First-principles data

Task: estimate the r2SCAN meta-GGA result for Al3Ru2Mg (P4/mmm).
Answer: absorption cross section per unit volume of a small sphere in water from 400 to 700 nm 12 μm²/μm³ and absorption cross section per unit volume of a small sphere in water from 700 to 1350 nm 6.3 μm²/μm³

Q: What does r2SCAN meta-GGA give for AgRuO3 (Pmmm)?
A: The average atomic basin volume of silver from Bader analysis is 17.1 Å³, the average atomic basin volume of ruthenium from Bader analysis is 10.2 Å³ and the average atomic basin volume of oxygen from Bader analysis is 10.9 Å³.

Q: What does r2SCAN meta-GGA give for MgPd5Ag4 (P4/mmm)?
A: The CIELAB lightness is 82, the a* value is -1, the CIELAB yellow-blue coordinate b* is 6 and the CIELAB chroma is 6.

Q: What does r2SCAN meta-GGA give for Ni2Ca3P3 (Cmcm)?
A: The bare intraband plasma frequency ħω_p is 2.26 eV, the lowest unscreened intraband plasma energy over electric-field directions is 1.01 eV, the position of the lowest plasmon resonance is 15.72 eV, the solar energy absorption of an opaque layer is 59 %, the visible light transmittance of a 10 nm film is 37 % and the bandwidth of hyperbolic dispersion is 0.33 eV.